YInTe₃ (Cmc2₁, No. 36) by HSE06, with r²SCAN's spin-orbit correction -> calculated absorber band gap in the cell 1.17 eV